First-principles data

crystal  space group  functional  B0 [GPa]
Ni2Y3O6  #139  r²SCAN  169
Ti2HfScN4  #10  PBEsol  269
W3Ta2Ti  #35  PBEsol  232
SrCd2PtPb  I4mm  MACE-MPA-0 (machine-learned potential)  41
SrCa3Ag6In2  R3m  PET-MAD-S 1.6 (machine-learned potential)  48
wurtzite GeC  P63mc  PET-OMAD-S (machine-learned potential)  177
Ga4As3P  #8  PBEsol  73
HgBa2SOBr2  #8  HISS+SOC  26
Cd4Te3Se  #215  PET-OMAD-S (machine-learned potential)  43
InLiCs2Cl6  #164  PBEsol  14
InCu5P  #123  PET-OMat-S (machine-learned potential)  110
Al2Ni2CoMo  #139  SevenNet-l3i5 (machine-learned potential)  173
MgCu2SiTe4  #121  PET-OMat-S (machine-learned potential)  48
NiPtHf2Ge2  #115  PET-OMat-S (machine-learned potential)  144
Zn5S3SeTe  #160  PET-OMat-S (machine-learned potential)  58
Cs6AgAu3I2  I4mm  PBEsol  13